DFT results

compound  space group  system  method  remark  ²⁹Si isotropic hyperfine coupling constant [MHz]  ²⁹Si dipolar hyperfine coupling T (A∥ = a$_{iso}$ + 2T) [MHz]
diamond cubic Si  #227  N at a substitutional site next to Zn at a substitutional site, charge 0, spin 1/2, about Cs symmetry, nucleus: Si with 3 Si at 2.32 to 2.36 Å and 1 Zn at 2.48 Å, with the most spin, mean of 2 alike  DD-PBE0 on HSE06 geometries  the isotropic part lacks core polarization  -62.4  -19.2